Task: estimate the GGA-PBEsol result for B2 HfIr in Pm3̄m.
Answer: enthalpy of formation -0.9 eV atom⁻¹
In the lab, HfIr (phase not stated) shows a formation enthalpy of -196.1 kJ/mol (crystal structure not reported).

Task: estimate the TM result for rhombohedral KHCl₂ in R3̄m (remark: doubtful: it includes the strain energy of another functional's geometry).
Answer: enthalpy of formation -1.3 eV atom⁻¹

Task: estimate the GGA-PBEsol result for tetragonal MgPbZn₂Se₄ in I4̄2m.
Answer: enthalpy of formation -0.6 eV atom⁻¹

Q: What does mBEEF give for tetragonal Ba₄WSnO₈ in P4/mmm (remark: doubtful: it includes the strain energy of another functional's geometry)?
A: The enthalpy of formation is -2.6 eV atom⁻¹.

Q: What does SCAN give for monoclinic Pd₂Cu₃Au₃ in P2/m (remark: doubtful: it includes the strain energy of another functional's geometry)?
A: The enthalpy of formation is -0.1 eV atom⁻¹.

Q: What does DFT-LDA give for RhNiCu3Al5 in P4mm (remark: doubtful: it includes the strain energy of another functional's geometry)?
A: The enthalpy of formation is -0.5 eV atom⁻¹.

Task: estimate the r2SCAN meta-GGA result for orthorhombic ordered Ta₀.₅Nb₀.₅RuIr₂ in Pmm2.
Answer: enthalpy of formation -0.6 eV atom⁻¹

Q: What does r²SCAN+D3(BJ)-ATM+SOC give for monoclinic C₅H₄N₂Se₂ in P2₁/m (remark: doubtful: it includes the strain energy of another functional's geometry)?
A: The enthalpy of formation is 0.1 eV atom⁻¹.

Q: What does GGA-PBEsol give for monoclinic MoW₆ in C2/m?
A: The enthalpy of formation is 0.0 eV atom⁻¹.

Task: estimate the RPA@r²SCAN result for orthorhombic CaHfN₂ in Pmmn.
Answer: enthalpy of formation -1.5 eV atom⁻¹

Q: What does r2SCAN meta-GGA give for ScB4Sb5 in I-4?
A: The enthalpy of formation is 0.4 eV atom⁻¹.

Q: What does GGA-PBEsol give for orthorhombic BaCaMnO₄ in Fmm2 (remark: doubtful: it relaxed to a cell whose proportions differ from the given one's by over 8%)?
A: The enthalpy of formation is -2.5 eV atom⁻¹.

Q: What does DFT-LDA give for monoclinic ordered Ba₀.₅Sr₀.₅AsO₃ in Cm (remark: doubtful: it includes the strain energy of another functional's geometry)?
A: The enthalpy of formation is -2.3 eV atom⁻¹.

Q: What does SevenNet-l3i5 (machine-learned potential) give for trigonal ordered NbW₀.₅Mo₀.₅Co₄ in P3m1?
A: The enthalpy of formation is -0.1 eV atom⁻¹.

Task: estimate the OFR2 result for rhombohedral Ag₂FeSe₂O₆ in R3̄m (remark: not the ground state; doubtful: it includes the strain energy of another functional's geometry).
Answer: enthalpy of formation -0.6 eV atom⁻¹

Q: What does GGA-PBEsol give for Hf2IrSi2 in P4/mbm?
A: The enthalpy of formation is -1.0 eV atom⁻¹.